vdW-DF2 run on WGeSi (space group I4mm) finished: DOS near E_F (about ±0.4 eV) = 0.213 states/eV per atom